Simulation summary

BaFe2(P2O7)2 [P-1, #2] | r2SCAN+U | elastic constant C44: 41.2 GPa | elastic constant C55: 35.1 GPa | elastic constant C66: 48.2 GPa | elastic constant C14: -1.7 GPa | elastic constant C15: 9.2 GPa | elastic constant C16: 3.0 GPa
potassium plumbate [P63/mcm, #193] | r²SCAN | dE_g/dP: 62.5 meV/GPa | computed slope of E_g versus the natural logarithm of volume: -4.24 eV | computed dE_g^dir/d ln V: -4.39 eV | modulus of hydrostatic compression: 67.9 GPa
Ti3GeC [Cmcm, #63] | r²SCAN | shear modulus G: 106 GPa | modulus of elasticity: 262 GPa | Poisson ratio (ν): 0.24 | density: 5.47 g/cm^3 | modulus of hydrostatic compression: 165 GPa | Ranganathan–Ostoja-Starzewski anisotropy index: 0.61
AlAmTeO6 [P-31c] | r²SCAN | E_above_hull: 0.0 meV atom⁻¹ | cohesive energy: 5.20 eV/atom | density: 7.27 g/cm^3 | formation energy with SOC: -2.404 eV/atom